Calculated properties

Formula & Symmetry & System & Method & Electron affinity [eV] & expt. \\
\hline
ZB gallium arsenide & - & (110)-oriented surface, 4.0 Å thick film & PBEsol & 3.73 & electron affinity = 4.07 eV (single crystal, (110) face, photoelectric threshold minus gap) \\
ZrGeO4 & Cmmm & (010) surface, 10.0 Å film & PBEsol & 6.24 & - \\
rhombohedral GeBi$_{2}$Te$_{4}$ & R-3m & sheet, 2 monolayers & rev-vdW-DF2 & 4.39 & - \\
ilmenite CdSnO3 & R-3 & (0001) surface, 19.7 Å film & PBE & 4.63 & - \\